Computed values

We ran PBE0-D3(BJ)/SMD//B3LYP-D4 with no outer waters on the aqueous half-reaction [Co(OH)(H2O)5]²⁺ + H⁺ + e⁻ ⇌ [Co(H2O)6]²⁺ (remark: the same calculation in ωB97M-V/SMD missed its lab check; the method's mean absolute error on like measurements is 0.38 V) and found that its standard reduction potential vs SHE is 2.62 V.

We ran PBE0-D3(BJ)/SMD//B3LYP-D4 with no outer waters and a literature proton hydration energy on the aqueous half-reaction [Fe(C2H7NO)(H2O)5]³⁺ + e⁻ ⇌ [Fe(C2H7NO)(H2O)4]²⁺ + H2O (ligand, in any protonation state: ethanolamine) (remark: the same calculation in ωB97M-V/SMD missed its lab check; the method's mean absolute error on like measurements is 0.38 V) and found that its standard reduction potential vs SHE is 1.18 V.

We ran ωB97M-V/SMD//B3LYP-D4 with no outer waters and a literature proton hydration energy on the aqueous half-reaction [Ce(HO2)(H2O)7]³⁺ + e⁻ ⇌ [Ce(HO2)(H2O)6]²⁺ + H2O (ligand, in any protonation state: peroxide) (remark: this method missed its lab check; the method's mean absolute error on like measurements is 0.49 V) and found that its standard reduction potential vs SHE is 1.90 V.

When the aqueous half-reaction [RuO(H2O)5]²⁺ + e⁻ ⇌ [Ru(OH)2(H2O)4]⁺ is calculated with PBE0-D3(BJ)/SMD//B3LYP-D4 with 12 explicit outer waters (remark: the method's mean absolute error on like measurements is 0.19 V), the standard reduction potential vs SHE is 0.93 V.

We ran PBE0-D3(BJ)/SMD//B3LYP-D4 with 12 explicit outer waters on the aqueous half-reaction [Fe(OH)2(H2O)4]⁺ + H⁺ + e⁻ ⇌ [Fe(OH)(H2O)5]⁺ (remark: the method's mean absolute error on like measurements is 0.19 V) and found that its standard reduction potential vs SHE is 0.78 V.

When the aqueous half-reaction [V(OH)2(H2O)4]⁺ + H⁺ + e⁻ ⇌ [V(OH)(H2O)5]⁺ is calculated with r²SCAN-D4/SMD//B3LYP-D4 with 12 explicit outer waters (remark: the method's mean absolute error on like measurements is 0.30 V), the standard reduction potential vs SHE is -0.59 V.

We ran PBE0-D3(BJ)/SMD//B3LYP-D4 with 12 explicit outer waters on the aqueous half-reaction [Fe(C2H6O7P2)(H2O)5]⁺ + e⁻ ⇌ [Fe(C2H6O7P2)(H2O)4] + H2O (ligand, in any protonation state: 1-hydroxyethane-1,1-diphosphonate) (remark: the method's mean absolute error on like measurements is 0.19 V) and found that its standard reduction potential vs SHE is 0.83 V.

We ran ωB97M-V/SMD//B3LYP-D4 with 12 explicit outer waters on the aqueous half-reaction [Fe(C6H5N3)(H2O)5]³⁺ + e⁻ ⇌ [Fe(C6H5N3)(H2O)5]²⁺ (ligand, in any protonation state: benzotriazole) (remark: the method's mean absolute error on like measurements is 0.19 V) and found that its standard reduction potential vs SHE is 1.07 V.

When the half-reaction [AuCl2(H2O)2]⁺(aq) + 2 e⁻ → [AuCl2]⁻(aq) + 2 H2O is calculated with r²SCAN-D4/SMD//B3LYP-D4 with 12 explicit outer waters (remark: the method's mean absolute error on like measurements is 0.30 V), the standard reduction potential vs SHE is 1.16 V.

We ran PBE0-D3(BJ)/SMD//B3LYP-D4 with 12 explicit outer waters on the aqueous half-reaction [MoO(H2O)5]²⁺ + e⁻ ⇌ [Mo(OH)2(H2O)4]⁺ (remark: the method's mean absolute error on like measurements is 0.19 V; a structure keeps a stray imaginary mode) and found that its standard reduction potential vs SHE is 0.20 V.

When the aqueous half-reaction [WO(OH)4(H2O)]⁻ + H⁺ + e⁻ ⇌ [W(OH)5(H2O)]⁻ is calculated with r²SCAN-D4/SMD//B3LYP-D4 with no outer waters (remark: the same calculation in ωB97M-V/SMD missed its lab check; the method's mean absolute error on like measurements is 0.26 V), the standard reduction potential vs SHE is -1.51 V.

When the aqueous-phase redox equilibrium [SbF(OH)5]⁻ + 2 e⁻ + 2 H⁺ ⇌ [SbF(OH)3]⁻ + 2 H2O is calculated with ωB97M-V/C-PCM//B3LYP-D4 with no outer waters (remark: the same calculation in ωB97M-V/SMD missed its lab check), the standard reduction potential vs SHE is 0.43 V.

When the aqueous half-reaction [MoO2F2(H2O)2] + H⁺ + e⁻ ⇌ [MoOF2(OH)(H2O)2] is calculated with ωB97M-V/SMD//B3LYP-D4 with no outer waters (remark: this method missed its lab check; the method's mean absolute error on like measurements is 0.49 V; a structure keeps a stray imaginary mode), the standard reduction potential vs SHE is 0.23 V.

When the aqueous half-reaction [Au(H2O)4]³⁺ + 2 e⁻ ⇌ [Au(H2O)2]⁺ + 2 H2O is calculated with PBE0-D3(BJ)/SMD//B3LYP-D4 with no outer waters and a literature proton hydration energy (remark: the same calculation in ωB97M-V/SMD missed its lab check; the method's mean absolute error on like measurements is 0.38 V), the standard reduction potential vs SHE is 2.25 V.

We ran ωB97M-V/C-PCM//B3LYP-D4 with no outer waters on the aqueous half-reaction [MoF2(OH)2(H2O)2] + H⁺ + e⁻ ⇌ [MoF2(OH)(H2O)3] (remark: the same calculation in ωB97M-V/SMD missed its lab check) and found that its standard reduction potential vs SHE is -0.25 V.

When the aqueous half-reaction [Ti(OH)4(H2O)2] + e⁻ ⇌ [Ti(OH)4(H2O)]⁻ + H2O is calculated with ωB97M-V/C-PCM//B3LYP-D4 with no outer waters and a literature proton hydration energy (remark: the same calculation in ωB97M-V/SMD missed its lab check), the standard reduction potential vs SHE is -1.04 V.

When the aqueous half-reaction [Cu(HS)(H2O)4]⁺ + e⁻ ⇌ [Cu(HS)(H2O)] + 3 H2O (ligand, in any protonation state: sulfide) is calculated with ωB97M-V/C-PCM//B3LYP-D4 with no outer waters and a literature proton hydration energy (remark: the same calculation in ωB97M-V/SMD missed its lab check), the standard reduction potential vs SHE is 1.02 V.

We ran PBE0-D3(BJ)/SMD//B3LYP-D4 with no outer waters and a literature proton hydration energy on the aqueous half-reaction [RuF(OH)3(H2O)2] + e⁻ ⇌ [RuF(OH)3(H2O)2]⁻ (remark: the same calculation in ωB97M-V/SMD missed its lab check; the method's mean absolute error on like measurements is 0.38 V) and found that its standard reduction potential vs SHE is -0.30 V.

We ran ωB97M-V/SMD//B3LYP-D4 with 12 explicit outer waters on the half-reaction [Co(C2H6O7P2)(H2O)4]⁺(aq) + e⁻ → [Co(C2H6O7P2)(H2O)4](aq) (ligand, in any protonation state: 1-hydroxyethane-1,1-diphosphonate) (remark: the method's mean absolute error on like measurements is 0.19 V) and found that its standard reduction potential vs SHE is 1.88 V.

We ran r²SCAN-D4/SMD//B3LYP-D4 with no outer waters on the aqueous half-reaction [Pd(OH)4(H2O)2] + 2 H⁺ + 2 e⁻ ⇌ [Pd(OH)2(H2O)2] + 2 H2O (remark: the same calculation in ωB97M-V/SMD missed its lab check; the method's mean absolute error on like measurements is 0.26 V) and found that its standard reduction potential vs SHE is 1.12 V.

When the aqueous half-reaction [Pd(OH)6]²⁻ + 2 H⁺ + 2 e⁻ ⇌ [Pd(OH)4]²⁻ + 2 H2O is calculated with r²SCAN-D4/SMD//B3LYP-D4 with no outer waters (remark: the same calculation in ωB97M-V/SMD missed its lab check; the method's mean absolute error on like measurements is 0.26 V), the standard reduction potential vs SHE is 0.88 V.

When the one-electron reduction of [MoO2(OH)(H2O)3]⁺ to [MoO(OH)2(H2O)3]⁺ with uptake of one H⁺ in water is calculated with ωB97M-V/SMD//B3LYP-D4 with no outer waters (remark: this method missed its lab check; the method's mean absolute error on like measurements is 0.49 V), the standard reduction potential vs SHE is 0.38 V.

When the aqueous half-reaction [Co(C2H3N3)(H2O)5]³⁺ + e⁻ ⇌ [Co(C2H3N3)(H2O)5]²⁺ (ligand, in any protonation state: 1,2,4-triazole) is calculated with PBE0-D3(BJ)/SMD//B3LYP-D4 with no outer waters and a literature proton hydration energy (remark: the same calculation in ωB97M-V/SMD missed its lab check; the method's mean absolute error on like measurements is 0.38 V), the standard reduction potential vs SHE is 2.58 V.

We ran LC-ωPBE-D3(BJ)/SMD//B3LYP-D4 with no outer waters and a literature proton hydration energy on the aqueous half-reaction [Te(OH)6] + 2 e⁻ ⇌ [TeO2(OH)2]²⁻ + 2 H2O (remark: the same calculation in ωB97M-V/SMD missed its lab check; the method's mean absolute error on like measurements is 0.44 V) and found that its standard reduction potential vs SHE is 0.03 V.

When the aqueous half-reaction [MoOF(OH)3]⁻ + H2O + e⁻ ⇌ [MoF(OH)5]²⁻ is calculated with r²SCAN-D4/SMD//B3LYP-D4 with 12 explicit outer waters (remark: the method's mean absolute error on like measurements is 0.30 V), the standard reduction potential vs SHE is -1.01 V.

We ran ωB97M-V/SMD//B3LYP-D4 with 12 explicit outer waters on the aqueous half-reaction [Fe(NH3)4(H2O)2]³⁺ + e⁻ ⇌ [Fe(NH3)4(H2O)2]²⁺ (remark: the method's mean absolute error on like measurements is 0.19 V; a species may have a lower form) and found that its standard reduction potential vs SHE is 1.01 V.

When the aqueous-phase redox equilibrium [SnCl2(OH)3(H2O)]⁻ + 2 e⁻ + 2 H⁺ ⇌ [SnCl2(OH)]⁻ + 3 H2O is calculated with ωB97M-V/SMD//B3LYP-D4 with 12 explicit outer waters plus a DLPNO-CCSD(T) correction found without them (remark: the method's mean absolute error on like measurements is 0.09 V), the standard reduction potential vs SHE is 0.14 V.

When the aqueous half-reaction [AsO2(OH)2]⁻ + 2 H⁺ + 2 e⁻ ⇌ [AsO(OH)2]⁻ + H2O is calculated with PBE0-D3(BJ)/SMD//B3LYP-D4 with 12 explicit outer waters (remark: the method's mean absolute error on like measurements is 0.19 V), the standard reduction potential vs SHE is 0.27 V.

We ran ωB97M-V/SMD//B3LYP-D4 with no outer waters and a literature proton hydration energy on the aqueous half-reaction [Ce(C4H4O6)(H2O)6]²⁺ + e⁻ ⇌ [Ce(C4H4O6)(H2O)6]⁺ (ligand, in any protonation state: L-tartrate) (remark: this method missed its lab check; the method's mean absolute error on like measurements is 0.49 V) and found that its standard reduction potential vs SHE is 2.12 V.

We ran ωB97M-V/SMD//B3LYP-D4 with 12 explicit outer waters on the aqueous half-reaction [SeO2(OH)2] + 2 H⁺ + 2 e⁻ ⇌ [SeO(OH)2] + H2O (remark: the method's mean absolute error on like measurements is 0.19 V; a structure keeps a stray imaginary mode; a species often fell apart among outer waters) and found that its standard reduction potential vs SHE is 1.08 V.

We ran PBE0-D3(BJ)/SMD//B3LYP-D4 with 12 explicit outer waters on the aqueous half-reaction [MoCl3(OH)2(H2O)]⁻ + H⁺ + e⁻ ⇌ [MoCl3(OH)(H2O)2]⁻ (remark: the method's mean absolute error on like measurements is 0.19 V) and found that its standard reduction potential vs SHE is 0.29 V.

When the aqueous half-reaction [MoOF2(OH)3]²⁻ + H⁺ + e⁻ ⇌ [MoF2(OH)4]²⁻ is calculated with r²SCAN-D4/SMD//B3LYP-D4 with no outer waters (remark: the same calculation in ωB97M-V/SMD missed its lab check; the method's mean absolute error on like measurements is 0.26 V), the standard reduction potential vs SHE is -0.66 V.